First-principles data

r2SCAN gives Pt$_{5}$Al$_{3}$ (Pbam, #55) an elastic stiffness C44 of 75.7 GPa, an elastic stiffness C55 of 99.2 GPa and an elastic stiffness C66 of 44.4 GPa.
r2SCAN gives Sc$_{2}$Fe$_{2}$C$_{3}$ (C2/m, #12) a bulk modulus B of 149 GPa.
r2SCAN predicts that MgNi$_{3}$B (Pm-3m, #221) has a Ni 3d PDOS at E$_{F}$ (states/eV/Ni atom) of 0.72 and a B 2p PDOS at E$_{F}$ (states/eV/B atom) of 0.42.
r2SCAN predicts that Ti$_{4}$MnRu$_{3}$ (P4/mmm, #123) has a Ti–Ru nearest-neighbor distance of 2.65 Å and a Ti–Mn nearest-neighbor distance of 2.66 Å.
r2SCAN predicts that the Mössbauer signal from 119Sn nuclei in Ca$_{3}$Ir$_{2}$Sn$_{4}$ (C2/m, #12) has an average isomer shift relative to CaSnO$_{3}$ or SnO$_{2}$ of 1.91 mm/s.
r²SCAN+rVV10 shifted to the HSE06 gap gives Tl$_{2}$HfI$_{5}$Br (I4mm, #107) a refractive index n (λ → ∞) of 2.29, an electronic contribution to the dielectric constant of 5.24, an index of refraction n for 589 nm light of 2.46, a long-wavelength birefringence of 0.011, a Δn(589 nm) of 0.009 and a direct-transition absorption onset at α = 1 × 10⁴ cm⁻¹ of 2.91 eV.
r²SCAN+rVV10 predicts that Cs$_{2}$CaMgAs$_{2}$ (Ibam, #72) has a ΔE$_{f}$ of -0.96 eV atom⁻¹.
HSE06 predicts that Yb2PI (R-3m) has a calculated band gap of 0.89 eV.